tetragonal barium peroxide [I4/mmm]; revPBE0; calculated energy gap 4.67 eV